{"formula": "Co substituting for W at the (211) twin boundary in C11b WSi2", "case": "one solute atom per 0.85 nm²", "xc": "r2SCAN", "remark": "not checked against measurements", "solute segregation energy to the energetically preferred site from a substitutional site in bulk WSi2 (negative if bound) [eV]": -0.78}
{"formula": "Al in place of Si at the WSi2(110) (tetragonal) / TaN(0001) (WC-type, Ta-terminated) coincidence interface", "case": "Γ = 1/0.71 atoms/nm², 4:9 interface supercell, twisted by 0.2°, TaN lattice strained 3.1% and 2.3%", "xc": "r2SCAN", "remark": "not checked against measurements; an idealized interface, with no sites tried inside the TaN", "solute segregation energy to the energetically preferred site from a substitutional site in bulk WSi2 (negative if bound) [eV]": -0.19}